V solute at the (11-21)[1-100] symmetrical tilt grain boundary in hcp Ru, Ru substitutional site, 3.2 Å off the boundary plane, 1 solute/0.84 nm²
functional: r²SCAN
remark: this method missed its lab check
segregation energy from a substitutional site in bulk Ru (negative if bound): -0.09 eV